DFT results

amorphous SiO2 with 4.1 OH per nm², reaction O-H* + O-Co(iPr-amd)* → (O)2Co* + HiPr-amd (later ligand exchange; following O-H* + Co(iPr-amd)2 → O-Co(iPr-amd)* + HiPr-amd; the grafted Co is bonded to one O of the surface; iPr-amd = N,N'-diisopropylacetamidinato), 1.45 nm² cell by HSE06-D3(BJ)//r²SCAN+rVV10 (remark: not checked against measurements; may be largely strain; one patch of a glass that a learned potential made; the reference surface isn't in its lowest form) → E_des (product) 2.41 eV